DFT results

DFT-PBEsol gives Cd4HgTeSe4 in Cm an average volume per atom of 29.5 Å^3/atom.
PW91 gives LaCuNCl in R3m an average volume per atom of 23.8 Å^3/atom.